amorphous Si3N4 with 4.3 NH2 and 4.3 NH per nm², reaction N-H* + MoCl5 → N-MoCl4* + HCl at a full inhibitor layer of CF3COOH (bound by CF3COOH + NH2* → C2O2F3* + NH3; 3.4 per nm²), 1.16 nm² cell, gas at 10 Pa by transition-state theory on HSE06-D3(BJ)//r2SCAN+rVV10 (remark: not checked against measurements; its edge-sharing tetrahedra may be unusually reactive; one patch of a glass that a learned potential made; the slab has a lower form; with estimated vibrations) => log10 of the net rate per site in s⁻¹ at 250 °C, ignoring competing reactions -17.4, log10 of the net rate per site in s⁻¹ at 400 °C, ignoring competing reactions -14.0, log10 of the net rate per site in s⁻¹ at 550 °C, ignoring competing reactions -11.8
amorphous SiO₂ film surface with an areal OH density of 4.1/nm², reaction O-[C4H12NSi]* + HfCp2Cl2 → O-Hf(C5H5)2Cl* + [C4H12NSi]Cl (HfCp2Cl2 = dichlorobis(cyclopentadienyl)hafnium) at a full inhibitor layer of bis(dimethylamino)dimethylsilane (bound by SiMe2(NMe2)2 + H* → SiC4H12N* + C2H7N; 2.1 per nm²), surface cell area 1.45 nm², p = 10 Pa by transition-state theory on HSE06-D3(BJ)//r2SCAN+rVV10 (remark: not checked against measurements; a higher saddle may lie on the way; one patch of a glass that a learned potential made; the slab has a lower form; with estimated vibrations) => log10 of the net rate per site in s⁻¹ at 150 °C, ignoring competing reactions -31.2, log10 of the net rate per site in s⁻¹ at 250 °C, ignoring competing reactions -25.9, log10 of the net rate per site in s⁻¹ at 350 °C, ignoring competing reactions -22.2
clean (0001) surface of ruthenium, reaction SiMe3Cl → SiC2H6* + CH3* + Cl* (SiMe3Cl = chlorotrimethylsilane), surface cell area 1.01 nm², p = 10 Pa by transition-state theory on r2SCAN+rVV10 (remark: this method missed its lab check on sticking probabilities; other bonds change too; with estimated vibrations) => log10 of the net rate per site in s⁻¹ at 150 °C, ignoring competing reactions 2.7, log10 of the net rate per site in s⁻¹ at 250 °C, ignoring competing reactions 2.2, log10 of the net rate per site in s⁻¹ at 350 °C, ignoring competing reactions 2.0, log10 of the net rate per site in s⁻¹ at 450 °C, ignoring competing reactions 1.8
clean (110) surface of tungsten, reaction [C2H3O2]* + HfCpCl3 → Cl* + [C2H3O2]Hf(C5H5)Cl2* (HfCpCl3 = trichloro(cyclopentadienyl)hafnium) at a full inhibitor layer of acetic acid (bound by AcOH → C2H3O2* + ½ H2; 7.4 per nm²), less one molecule per cell,, surface cell area 1.48 nm², p = 10 Pa by transition-state theory on optB88-vdW//r2SCAN+rVV10 (remark: not checked against measurements; a product has no bond to the surface, and might desorb; an unconfirmed saddle; the product can fall back, so it assumes a further step that takes 1 s; with estimated vibrations) => log10 of the net rate per site in s⁻¹ at 150 °C, ignoring competing reactions -24.4, log10 of the net rate per site in s⁻¹ at 250 °C, ignoring competing reactions -20.1, log10 of the net rate per site in s⁻¹ at 350 °C, ignoring competing reactions -17.1
amorphous Al₂O₃ film surface with an areal OH density of 7.2/nm², reaction [C2H3O2]* + WCl5 → Cl* + [C2H3O2]WCl4* at a full inhibitor layer of acetic acid (bound by AcOH + OH* → C2H3O2* + H2O; 5.4 per nm²), less one molecule per cell,, surface cell area 1.11 nm², p = 10 Pa by transition-state theory on r2SCAN+rVV10 (remark: not checked against measurements; from a constrained structure, not a true saddle; one patch of a glass that a learned potential made; the product can fall back, so it assumes a further step that takes 1 s; the reference layer relaxed to a lower form; the slab has a lower form; with estimated vibrations) => log10 of the net rate per site in s⁻¹ at 250 °C, ignoring competing reactions -11.4, log10 of the net rate per site in s⁻¹ at 400 °C, ignoring competing reactions -11.8, log10 of the net rate per site in s⁻¹ at 550 °C, ignoring competing reactions -12.2